{"formula": "LiCaAlP2", "sg": "Pmmm", "case": "-2.25% biaxial strain in the (001) plane, other dimensions held", "xc": "PET-MAD-S 1.6 (machine-learned potential)", "elastic strain energy [meV per atom]": 8.349, "half-trace of the in-plane stress tensor (compression negative) [GPa]": -2.631}
{"formula": "CuAu-ordered Al0.5Ga0.5N", "case": "(001)-plane biaxial strain: +1%", "xc": "PBEsol", "a-axis lattice constant [Å]": 3.174, "c-axis length [Å]": 4.374, "mass density [g/cm^3]": 4.701, "average distance from each atom to its closest neighbor [Å]": 1.914, "shortest Al–neighbor distance in the first coordination shell [Å]": 1.901, "longest center-to-vertex distance in the Al coordination polyhedron [Å]": 1.901}
{"formula": "ReSSe", "sg": "P-3m1", "xc": "PBE+D3(BJ)", "incompressibility [GPa]": 54}
{"formula": "L12 Pd3Sc", "sg": "Pm-3m", "xc": "PBE", "density of states within about 0.2 eV of the Fermi energy [states/eV per atom]": 0.645, "mean carrier speed at the Fermi energy [10⁵ m/s]": 3.674, "Drude plasma energy ħω_p averaged over directions [eV]": 4.705, "bulk resistivity × MFP, directional mean [10⁻¹⁶ Ω m²]": 11.71}
{"formula": "ordered Mg0.5Zn0.5O", "sg": "P3m1", "case": "(0001)-plane biaxial strain: -3%", "experiment": "Mg0.5Zn0.5O (alloy): band gap = 4.5 eV (film)", "xc": "PBE", "theoretical Eg [eV]": 1.83}
{"formula": "O5PbS2", "sg": "P21/c", "xc": "PBE", "conduction-band effective mass [m_e]": 1.89}
{"formula": "CdO2Sn", "case": "ultrathin sheet", "xc": "PBE", "remark": "doubtful", "conduction band minimum below the vacuum level [eV]": 2.00}
{"formula": "ordered W5Ge0.5Si2.5", "sg": "Fmm2", "case": "+2.4% strain applied along the [010] axis", "xc": "PET-MAD-S 1.6 (machine-learned potential)", "atomic volume [Å3/atom]": 14.5}